Simulation summary

When C₁₀H₄Br₂N₄S₄ (P2₁/c, #14) is calculated with r2SCAN+rVV10, the hole mass (along b) is 0.79 m_e, the hole mass (at 11° from the normal to the bc plane) is 1.1 m_e and the hole mass (at 11° from c) is 48 m_e.